Calculated properties

## MnAlO3 (P-1)
GGA-PBE results
calculated E_g^dir: 1.319 eV

## InAl3N4 (Cm)
GGA-PBEsol results
ΔE_f: -1.07 eV/atom

## ScCdInO4 (R3m), +2.4% biaxial strain in the (0001) plane, other dimensions held
GGA-PBEsol results
mean nearest-neighbour distance: 2.142 Å
min. In–1NN distance: 2.268 Å
maximum distance from In to its first-shell neighbors: 2.282 Å

## Pd4Se (P-42_1c), biaxially strained by +0.5% in the (001) plane
r²SCAN results
calculated E_gap: 0.00 eV
observed: unstrained Pd4Se (P-421c): band gap 0 eV (a metal, no gap)